Computed values

AM05 predicts that LaRh₃B₂ (space group P6/mmm) has an electronic DOS in a window of about ±0.4 eV centered on the Fermi energy of 0.455 states/eV per atom.

PBE predicts that SnSiGe₂O₈ (space group P1̄) has a mass density of 5.834 g/cm3, an average distance from each atom to its closest neighbor of 1.861 Å, an a-axis lattice constant of 4.525 Å, a unit-cell edge length b of 5.361 Å, a length of lattice vector c of 5.363 Å and a mean nearest-neighbour (NN) distance of tin for a coordination number of 6 of 2.051 Å.

PBE predicts that a Sn dopant on a Ga site (Sn_Ga) (site 1 of 3) in Ga₃Al₃P₂As₄ (space group P3m1) (on 1 of 9 sublattice sites) (remark: doubtful: it includes the strain energy of another functional's geometry) has a substitution energy of 1.44 eV.

PET-OMAD-S (machine-learned potential) predicts that InGa₂PAs₂ (space group Cm) has an average volume per atom of 23.5 A^3/atom.

r2SCAN+rVV10 gives neutral antisite Ge on the Zr sublattice (Ge_Zr) (5-fold site) in Zr₂V₂GeSi (space group P4mm) (24 atoms per supercell) an electronic DOS in a window of about ±0.4 eV centered on the Fermi energy of 0.529 states/eV per atom.

Experimentally, NiSi (Pnma) has a work function of 4.82 eV. r2SCAN predicts that the (1 0 0) MnP-type NiSi surface (7.6 Å thick film) has an E_vac − EF of 4.88 eV.

r2SCAN gives a sheet of Sb₄S₃SeTe₂ (remark: doubtful) an IP of 5.29 eV.

LDA predicts that Cd2Zn3Te5 (space group I-4m2) has a bulk modulus B0 of 52 GPa.

PBEsol gives the (110) surface of AlN (space group F-43m) (10.8 Å film) an average distance from each atom to its closest neighbor of 1.855 Å, a z_max − z_min of the slab's atomic positions of 9.270 Å and a shortest interatomic distance of 1.787 Å.

PBEsol gives the (112̄0) ordered PbS₀.₅Se₀.₅ surface (space group R3̄m) (4.2 Å thick film) a CBM depth below vacuum of 3.21 eV.

PBE predicts that a neutral P vacancy defect (Vac_P) in BaCd₂P₂ (space group P3̄m1) (30 atoms per supercell) (remark: doubtful) has a total spin moment ms of the cell of 0.334 μB and a largest local spin magnetic moment μ_spin of 0.019 μB.

PBEsol predicts that the (0 1 0) ordered Sn₀.₅Si₀.₅O₂ surface (space group P2₁/c) (6.8 Å thick film) has an IP of 7.89 eV.